underdense amorphous InGaZnO4 of density 5.24 g/cm³, O atom (bonded to 2 In and 2 Ga at 1.90 to 2.21 Å), melt-quench model no. 1, without defects by LAK on r2SCAN geometries (remark: such values missed their lab check; a learned potential made the glass) => quadrupole coupling C_Q of ¹⁷O -2.13 MHz
In-Ga-Zn oxide (amorphous, 2:2:1 metal atomic ratio), O atom (bonded to 1 In and 2 Ga at 1.85 to 2.11 Å), melt-quench model no. 8, without defects by LAK on r2SCAN geometries (remark: such values missed their lab check; a learned potential made the glass) => quadrupole coupling C_Q of ¹⁷O 4.83 MHz